{"compound": "IrNi2Ge", "space_group": "P4/mmm", "system": "Ru substituting for Ir, 1 in 8", "method": "AM05", "DOS near EF (about ±0.4 eV) [states/eV per atom]": 0.951}
{"compound": "HfNb2Se6 (hafnium niobium selenide)", "system": "Ta on the Nb site in a sheet, 1 in 6", "method": "DFT (PBEsol)", "remark": "doubtful: the cells may differ in a second way, such as a distortion that only some of them made, so their differences needn't come from the stated change", "electron work function [eV]": 5.3}
{"compound": "YAlGeO5", "space_group": "Pbam", "system": "Si substituting for Ge, 1 in 4", "method": "HSE06 hybrid DFT", "calculated largest spacing between adjacent energy levels near the Fermi level [eV]": 6.206, "calculated E_LUMO − E_HOMO [eV]": 6.206}
{"compound": "Sn2GeSi", "space_group": "P63mc", "system": "neutral Si-on-Sn antisite (next to 1 Si and 3 Sn), 32-atom cell", "method": "DFT-LDA", "DOS near EF (about ±0.4 eV) [states/eV per atom]": 0.229}
{"compound": "Sr3SeTe2(001)", "space_group": "#71", "system": "13.8 Å film", "method": "GW (G₀W₀@PBEsol)", "calculated minimum direct energy gap [eV]": 3.137}
{"compound": "PtPd8As2 (platinum palladium arsenide)", "space_group": "#2", "system": "neutral antisite As on the Pd sublattice (next to 3 As, 8 Pd and 1 Pt), 33-atom cell", "method": "r2SCAN+D3(BJ)-ATM", "DOS near EF (about ±0.4 eV) [states/eV per atom]": 0.585}
{"compound": "LaPdSi (lanthanum palladium silicide)", "space_group": "#109", "system": "(100) slab, 8.5 Å film", "method": "r2SCAN+D3(BJ)-ATM", "DOS near EF (about ±0.2 eV) [states/eV per atom]": 0.552}
{"compound": "Pd2AgCu3 intermetallic", "space_group": "#123", "system": "(101) slab, 5.7 Å film", "method": "TM", "electron work function [eV]": 4.6}
{"compound": "CrTi2ZrN4 (chromium titanium zirconium nitride)", "space_group": "#160", "system": "(11-20) slab, 7.6 Å film", "method": "DFT (PBEsol)", "specific surface energy [J m-2]": 2.7}
{"compound": "Rb4Zn2PbSn", "space_group": "Amm2", "system": "neutral Sn-on-Pb antisite, 32-atom cell, from the pure elements", "method": "DFT (PBEsol)", "defect formation energy [eV]": -0.3}
{"compound": "KNa2LaI6 (potassium sodium lanthanum iodide)", "space_group": "#146", "method": "DFT (PBEsol)", "remark": "doubtful", "direction-averaged hole mass mh (harmonic mean) [mₑ]": 1.126}
{"compound": "1T-VSe2", "system": "Br on the Se site, 1 in 18", "method": "r2SCAN+D3(BJ)", "DOS near EF (about ±0.4 eV) [states/eV per atom]": 0.485, "degree of spin polarisation around EF [%]": 74.75, "total spin magnetic moment of the cell [μB]": 10.49, "max. atomic spin moment ms [μB]": 1.516}
{"compound": "LaBiO2Te", "space_group": "#107", "system": "Pb on the Bi site, 1 in 5", "method": "MACE-MPA-0 (machine-learned potential)", "ΔE_sub [eV]": -0.3}
{"compound": "Co2NiAl5 intermetallic", "space_group": "#107", "system": "(100) slab, 7.9 Å film", "method": "v2-sregTM", "DOS near EF (about ±0.2 eV) [states/eV per atom]": 0.533}
{"compound": "W3VS7Te", "space_group": "#156", "method": "r2SCAN+D3(BJ)-ATM", "DOS near EF (about ±0.4 eV) [states/eV per atom]": 0.111, "degree of spin polarisation around EF [%]": -50.09, "max. atomic spin moment ms [μB]": 0.840}
{"compound": "Zr3AlC2 MAX phase", "space_group": "#194", "system": "Si on the C site, 1 in 16", "method": "PET-MAD-S 1.6 (machine-learned potential)", "ΔE_sub [eV]": 2.7}
{"compound": "Na3TaS4 (sodium tantalum sulfide)", "space_group": "#121", "system": "(100) slab, 9.2 Å film", "method": "DFT (PBEsol)", "ionization potential (IP) [eV]": 5.6}
{"compound": "Y2NiF8 (yttrium nickel fluoride)", "space_group": "#12", "system": "(001) slab, 8.6 Å film", "method": "DFT (PBEsol)", "ionization potential (IP) [eV]": 5.3}
{"compound": "Zr3Rh2PdAl3", "space_group": "P31m", "method": "DFT (PBEsol)", "DOS near EF (about ±0.4 eV) [states/eV per atom]": 0.498}
{"compound": "Na2InGaSe4 (sodium indium gallium selenide)", "space_group": "#82", "system": "(100) slab, 10.1 Å film", "method": "DFT (PBEsol)", "specific surface energy [J m-2]": 0.4}
{"compound": "Mg2Zn3SSe4", "space_group": "#160", "system": "Ag on the Mg site (site 2 of 2), 1 in 8", "method": "DFT (PBEsol)", "remark": "doubtful: the moment doesn't fit the electron count, so bands are partly filled on this k-mesh", "calculated largest spacing between adjacent energy levels near the Fermi level [eV]": 1.263, "calculated E_LUMO − E_HOMO [eV]": 0.000}
{"compound": "Ti2WAl intermetallic", "space_group": "#123", "system": "neutral vacant Al site, 32-atom cell", "method": "r2SCAN+SOC", "DOS near EF (about ±0.4 eV) [states/eV per atom]": 0.719}
{"compound": "KTlCl2 (potassium thallium chloride)", "space_group": "#225", "method": "DFT-LDA", "direction-averaged hole mass mh (harmonic mean) [mₑ]": 1.473}
{"compound": "Sn2Ge6Se3STe4", "space_group": "Pm", "method": "PET-OMat-S (machine-learned potential)", "formation energy [eV/atom]": -0.2}